Simulation summary

## Sc$_{4}$BN$_{5}$ (No. 5)
r2SCAN results
magnetization M: 0.0 Bohr magnetons per atom